With r2SCAN+SOC, we obtain for SrWMnP2 (I-4m2) an orbital moments (spins along c, Sr) of -0.003 μB, an orbital moments (spins along c, W) of -0.027 μB, an orbital moments (spins along [110], Sr) of -0.004 μB and an orbital moments (spins along [110], W) of 0.041 μB. Calculations on GaCrSbO6 (P42nm) with r2SCAN+SOC yield an orbital moments (spins along a, Cr) of -0.029 μB. Calculations on K2Co3S4 (Fmmm) with r2SCAN+SOC yield an orbital moments (spins along c, S) of 0.001 μB and an orbital moments (spins along a, S) of 0.002 μB. With r2SCAN+SOC, we obtain for Hf2Co3Ru (R-3m) an orbital moments (spins along c, Hf) of -0.029 μB, an orbital moments (spins along a, Hf) of -0.032 μB and an orbital moments (spins along a, Ru) of 0.028 μB. With r2SCAN+SOC, we obtain for Sc6MnBi2 (P-62m) an orbital moments (spins along c, Mn) of 0.008 μB, an orbital moments (spins along c, Bi) of 0.006 μB, an orbital moments (spins along a, Mn) of 0.008 μB and an orbital moments (spins along a, Bi) of 0.007 μB. Calculations on Fe3Zn4 (P6_3/m) with r2SCAN+SOC yield an orbital moments (spins along c, Fe) of 0.053 μB and an orbital moments (spins along a, Fe) of 0.054 μB. Calculations on GdTlPo2 (R-3m) with r2SCAN+SOC yield an orbital moments (spins along [0.50 1 0.44], Gd) of 0.037 μB, an orbital moments (spins along [0.50 1 0.44], Po) of 0.003 μB, an orbital moments (spins along a, Gd) of 0.037 μB and an orbital moments (spins along a, Po) of 0.001 μB. Calculations on Y2MnN3 (Immm) with r2SCAN+SOC yield an orbital moments (spins along a, Mn) of -0.008 μB and an orbital moments (spins along c, Mn) of 0.002 μB. Calculations on HfMnAl5 (P4/mmm) with r2SCAN+SOC yield an orbital moments (spins along c, Mn) of 0.029 μB and an orbital moments (spins along a, Mn) of 0.047 μB. Calculations on Ta2Ni3Ge (P6_3/mmc) with r2SCAN+SOC yield an orbital moments (spins along c, Ge) of 0.003 μB and an orbital moments (spins along a, Ge) of 0.000 μB. With r2SCAN+SOC, we obtain for Ca3VCl8 (R-3m) an orbital moments (spins along [−0.13 0.13 1], V) of -0.025 μB. With r2SCAN+SOC, we obtain for MnCrGeO6 (P42nm) an orbital moments (spins along c, Mn) of -0.013 μB. Calculations on NbMnP2 (Pnma) with r2SCAN+SOC yield an orbital moments (spins along b, Mn) of 0.030 μB, an orbital moments (spins along c, Nb) of -0.007 μB and an orbital moments (spins along c, Mn) of 0.024 μB. Calculations on MgCoCrS4 (Imma) with r2SCAN+SOC yield an orbital moments (spins along b, Cr) of -0.017 μB and an orbital moments (spins along a, Cr) of -0.016 μB. With r2SCAN+SOC, we obtain for ZrMnNiAl5 (I4mm) an orbital moments (spins along c, Zr) of 0.003 μB, an orbital moments (spins along c, Mn) of 0.018 μB, an orbital moments (spins along a, Zr) of 0.002 μB and an orbital moments (spins along a, Mn) of 0.026 μB. Calculations on FeAuI4 (I-4) with r2SCAN+SOC yield an orbital moments (spins along c, I) of 0.022 μB and an orbital moments (spins along a, I) of 0.022 μB.